Computed values

tetragonal AgRbCl₂ [P4/mmm, #123] was studied in GGA-PBEsol (remark: doubtful: the cell and its end members may not have kept one structure), where its alloy formation enthalpy from the Fm-3m parent compounds RbCl and AgCl equals 166.4 meV atom⁻¹.